Calculated properties

Si(111), with one Cl on each top Si atom, then modified (Cl replaced by F: 7.8 per nm²), recoil ejection of F from the surface, kick along the outward normal to the F atom, which has 1 F-Si bond to the surface and is outermost, 1.15 nm² cell at 0 K by r²SCAN molecular dynamics (remark: this method missed its lab check on differences between elements' cohesive energies; from the kinematics of one elastic head-on hit from behind, so not a sputtering threshold) → lowest helium ion kinetic energy that can impart the threshold recoil 11.6 eV, lowest neon ion kinetic energy that can impart the threshold recoil 6.68 eV, lowest argon ion kinetic energy that can impart the threshold recoil 7.64 eV, lowest krypton ion kinetic energy that can impart the threshold recoil 11.1 eV, lowest xenon ion kinetic energy that can impart the threshold recoil 15.1 eV, knock-on threshold (incident electron energy) 54.9 keV